According to r²SCAN+rVV10, orthorhombic Cu1 Hf1 In1 S3 (No. 63) (elements: Cu and In) has a formation energy E_f of the most favorable Cu–In swap defect of 1.69 eV.